First-principles data

* MgSnO2 (P21/m), +0.5% uniaxial strain along [010]: LAK calculated band gap 2.49 eV
* In2Sc3N5 (I4/mmm): DFT-PBEsol shear modulus (Hill average) 129.4 GPa, Young's modulus (Hill average) 318.9 GPa, elastic constant C11 388.9 GPa, elastic constant C12 83.69 GPa, elastic constant C13 126.3 GPa